Calculated properties

Within r²SCAN+rVV10, the reaction CH3* + H* → CH4(g) (recombinative desorption) at two bonded surface atoms (Ga-CH3 and P-H) on otherwise adsorbate-free GaAs(110) surface (surface supercell of 1.35 nm²) is found to have a C-H distance at the transition state (a bond that the reaction forms) of 1.57 Å, a Ga-C distance at the transition state (a bond that the reaction breaks) of 2.13 Å, a P-H distance at the transition state (a bond that the reaction breaks) of 1.72 Å and a lower bound on the transition state's imaginary frequency of 1179 cm-1.